First-principles data

[DFT (PBEsol)] Ge3Ru4V (100) (#139), film thickness 10.6 Å: specific surface energy = 1.54 J/m²
[MACE-MPA-0 (machine-learned potential)] Al2AsB3P4 (11-20) (#160), film thickness 6.9 Å: specific surface energy = 0.53 J/m²
[DFT (PBEsol)] CoNi2Sb (#123): bulk modulus B0 = 204 GPa
[DFT (PBEsol)] Cl4Cs2Mg (#139): bulk modulus B0 = 21 GPa
[HSE12s] Cd3Mg2S4Se (#160): calculated smallest valence-to-conduction band gap at the same k-point = 2.213 eV
[r2SCAN meta-GGA] TaSi2 (P3112), Na substituting for Si, 1 in 18: substitutional energy = 3.02 eV
[DFT (PBEsol)] B4WY (#55), Y-site Sr (Sr(Y)), 1 out of 8: calculated HOMO-LUMO gap = 0.000 eV
[MACE-MPA-0 (machine-learned potential)] NiPd7B4 (Cm): average volume per atom = 12.7 Å³ per atom
[rVV10] AsSeCl (C2/m): cell parameter a = 12.50 Å, b = 3.787 Å, lattice constant c = 6.574 Å
[DFT (PBEsol)] Pb2SSe (101) (#129), film thickness 12.3 Å: ionization potential (IP) = 4.57 eV
[DFT (PBEsol)] ThCr2Si2-type Co2Si2Sm (101), film thickness 10.8 Å: average nearest-neighbour interatomic distance = 2.355 Å, extent of the slab's atomic coordinates along the surface normal = 9.902 Å, separation of the closest pair of atoms = 2.137 Å
[DFT-LDA] CoMn (100) (#51), film thickness 11.6 Å (remark: doubtful: it includes the strain energy of another functional's geometry): specific surface energy = 3.48 J/m²
[LC-ωPBE] Cu4Ge2HgS2Se6Zn (#8): calculated Eg = 5.47 eV
[r2SCAN meta-GGA] Hf5ZrSn2Ge (Amm2): average bond length from Zr to its 11 closest atoms = 3.099 Å
[EAM (force field)] AgCu5Ni2 (110) (#25), film thickness 6.2 Å: specific surface energy = 1.39 J/m²
[DFT-LDA] Se10Ta4W (#8): N(E) within ~0.4 eV of EF = 0.480 states/eV per atom
[optPBE-vdW] NiPd2Sc4Zn (11-20) (#166), film thickness 11.5 Å (remark: doubtful: it includes the strain energy of another functional's geometry): specific surface energy = 1.29 J/m²
[WC] tin monoarsenide (SnAs) (#107), (100) surface, film thickness 7.9 Å: N(E) within ~0.2 eV of EF = 0.533 states/eV per atom
[DFT (PBEsol)] Ga3Y4Zn (#25), neutral Zn vacancy (V(Zn)), supercell size: 32 atoms, reference: pure elements: defect formation enthalpy ΔHf = 1.52 eV
[r2SCAN+D3(BJ)] antiperovskite Ca3NTl: N(E) within ~0.4 eV of EF = 0.637 states/eV per atom
[BEEF-vdW] AgCu5 (110) (#123), film thickness 7.5 Å: vacuum work function = 4.68 eV
[r2SCAN+SOC] MoTa2 (#139), neutral Ta-on-Mo antisite defect (Ta(Mo)), 27-atom supercell: N(E) within ~0.4 eV of EF = 0.951 states/eV per atom
[DFT (PBEsol)] Hf5PdSbTi (#25): N(E) within ~0.4 eV of EF = 0.969 states/eV per atom, modulus of rigidity (Hill average) = 57.85 GPa, Hill Young's modulus EH = 150.9 GPa, maximum phonon frequency at Γ (simulation cell) = 281.0 cm^-1, ΔH_mix relative to Ti6PdSb (Pm-3) and Hf6PdSb (Pm-3) = 13.70 meV atom⁻¹, νH = 0.304
[r2SCAN+D4] K2O4PTl (#44) (remark: doubtful): average electron effective mass = 1.12 m₀